Calculated properties

crystal	symmetry	theory	remark	phonon-limited resistivity at 295 K [μΩ cm]	electron mean free path at 295 K, as ρλ over the phonon-limited resistivity [nm]
Ni2ZrSn	Fm-3m	RPBE + Boltzmann transport with electron-phonon scattering	the same calculation in r2SCAN missed its lab check	57.3	2.42